Calculated properties

LDA gives rutile TiO2 with 1 Bi for Ti and 1 F for O in 16 formula units (lowest arrangement found, stress-free, space group Fmm2, the ideal rutile cell's axes a ≤ b) (remark: not checked against measurements; the rutile cell can't hold a distortion that may lower it; functionals disagree on whether it's polar; undoped rutile TiO2 comes out much too soft; includes local shifts around the defects) an average polar displacement of Ti along a of 0.029 angstrom, an average Ti polar off-centering along b of 0.029 angstrom and a mean Ti polar displacement ⟨uc⟩ of 0.000 angstrom. LDA predicts that SrTiO3 (perovskite, 8 f.u. cell, 4 Ba in place of Sr) (one quasi-random cell, (110) film at 0% biaxial strain, space group Cc, pseudocubic axes a ≤ b) (remark: not checked against measurements; for one orientation of the dopants; omits the quantum motion that keeps real SrTiO3 non-polar; includes local shifts around the defects) has an average polar displacement of Ti along a of 0.049 angstrom, an average Ti polar off-centering along b of 0.049 angstrom and a mean Ti polar displacement ⟨uc⟩ of 0.051 angstrom. r2SCAN+rVV10 gives TiO2 (anatase, 16 f.u.) with Ti partially replaced by 1 La and 1 P (most favorable arrangement found, P1 symmetry, no external stress, a ≤ b in the ideal anatase frame) (remark: not checked against measurements; includes local shifts around the defects) an average polar displacement of Ti along a of 0.000 angstrom, an average Ti polar off-centering along b of 0.003 angstrom and a mean Ti polar displacement ⟨uc⟩ of 0.005 angstrom. PBEsol predicts that BaTiO3 (perovskite, 8 f.u.) with 1 Zn-for-Ti and 2 Nb-for-Ti substitutions (stress-free monoclinic Cm phase, most stable ordering found, pseudocubic frame with a ≤ b ≤ c) (remark: not checked against measurements; includes local shifts around the defects) has an average polar displacement of Ti along a of 0.066 angstrom, an average Ti polar off-centering along b of 0.111 angstrom and a mean Ti polar displacement ⟨uc⟩ of 0.111 angstrom. r2SCAN+rVV10 gives (Mg, La) co-substituted perovskite BaTiO3 (1 Mg on Ti sites and 2 La on Ba sites per 8 formula units) (stress-free monoclinic Cm phase, most stable ordering found, pseudocubic frame with a ≤ b ≤ c) (remark: not checked against measurements; functionals disagree on whether it's polar; includes local shifts around the defects) an average polar displacement of Ti along a of 0.027 angstrom, an average Ti polar off-centering along b of 0.089 angstrom and a mean Ti polar displacement ⟨uc⟩ of 0.089 angstrom. PBEsol gives rutile TiO2 with 4 P for Ti and 1 Ti vacancy in 12 formula units (lowest arrangement found, stress-free, space group C2, the ideal rutile cell's axes a ≤ b) (remark: not checked against measurements; the rutile cell is partly reconstructed; undoped rutile TiO2 comes out much too soft; includes local shifts around the defects) an average polar displacement of Ti along a of 0.290 angstrom, an average Ti polar off-centering along b of 0.029 angstrom, a mean Ti polar displacement ⟨uc⟩ of 0.239 angstrom and a polarization estimated from nominal ionic charges of 39.1 μC/cm². PBEsol gives (Nd, Al) co-substituted perovskite BaTiO3 (4 Nd on Ba sites and 4 Al on Ti sites per 8 formula units) (one SQS supercell, zero stress, Cc symmetry, apc ≤ bpc ≤ cpc) (remark: not checked against measurements; includes local shifts around the defects) an average polar displacement of Ti along a of 0.002 angstrom, an average Ti polar off-centering along b of 0.002 angstrom, a mean Ti polar displacement ⟨uc⟩ of 0.007 angstrom and a polarization estimated from nominal ionic charges of 1.9 μC/cm². r2SCAN+rVV10 predicts that perovskite BaTiO3 with 1 Y for Ba and 1 Al for Ti in 8 formula units (one quasi-random cell, stress-free, space group Cm, pseudocubic axes a ≤ b ≤ c) (remark: not checked against measurements; includes local shifts around the defects) has an average polar displacement of Ti along a of 0.036 angstrom, an average Ti polar off-centering along b of 0.036 angstrom and a mean Ti polar displacement ⟨uc⟩ of 0.124 angstrom. LDA gives the Ruddlesden-Popper phase Sr5Ti4O13 with 2 Zr substituted for Ti in a cell of 2 formula units (lowest arrangement found, stress-free, space group Cc, the ideal Ruddlesden-Popper cell's axes a ≤ b) (remark: not checked against measurements; includes local shifts around the defects) an average polar displacement of Ti along a of 0.018 angstrom, an average Ti polar off-centering along b of 0.018 angstrom and a mean Ti polar displacement ⟨uc⟩ of 0.009 angstrom. r2SCAN+rVV10 predicts that (Na, F) co-substituted perovskite CaTiO3 (1 Na on Ca sites and 1 F on O sites per 8 formula units) (most stable of the arrangements considered, mechanically free, symmetry Pm, pseudocubic a, b, c from shortest to longest) (remark: not checked against measurements; the perovskite cell's tilts and polarity may come from its cation order; includes local shifts around the defects) has an average polar displacement of Ti along a of 0.025 angstrom, an average Ti polar off-centering along b of 0.000 angstrom and a mean Ti polar displacement ⟨uc⟩ of 0.088 angstrom. r2SCAN+rVV10 predicts that a BaTiO3–BaSnO3 perovskite superlattice with (110) orientation (3 and 1 cation planes in turn, stress-free, space group Pmm2, pseudocubic axes a ≤ b) (remark: not checked against measurements) has an average polar displacement of Ti along a of 0.000 angstrom, an average Ti polar off-centering along b of 0.000 angstrom and a mean Ti polar displacement ⟨uc⟩ of 0.173 angstrom. PBEsol gives (Na, F) co-substituted perovskite BaTiO3 (1 Na on Ba sites and 1 F on O sites per 8 formula units) (lowest-energy configuration found, zero stress, space group P1, pseudocubic axes with a ≤ b ≤ c) (remark: not checked against measurements; functionals give different space groups; includes local shifts around the defects) an average polar displacement of Ti along a of 0.002 angstrom, an average Ti polar off-centering along b of 0.109 angstrom and a mean Ti polar displacement ⟨uc⟩ of 0.114 angstrom. LDA predicts that (In, F) co-substituted perovskite BaTiO3 (1 In on Ti sites and 1 F on O sites per 8 formula units) (lowest-energy configuration found, zero stress, space group P1, pseudocubic axes with a ≤ b ≤ c) (remark: not checked against measurements; includes local shifts around the defects) has an average polar displacement of Ti along a of 0.067 angstrom, an average Ti polar off-centering along b of 0.097 angstrom and a mean Ti polar displacement ⟨uc⟩ of 0.056 angstrom. r2SCAN+rVV10 predicts that (Nd, Al) co-substituted perovskite CaTiO3 (3 Nd on Ca sites and 3 Al on Ti sites per 8 formula units) (P1, one SQS, σij = 0, pseudocubic frame with a ≤ b ≤ c) (remark: not checked against measurements; the perovskite cell's tilts and polarity may come from its cation order; includes local shifts around the defects) has an average polar displacement of Ti along a of 0.002 angstrom, an average Ti polar off-centering along b of 0.027 angstrom and a mean Ti polar displacement ⟨uc⟩ of 0.040 angstrom.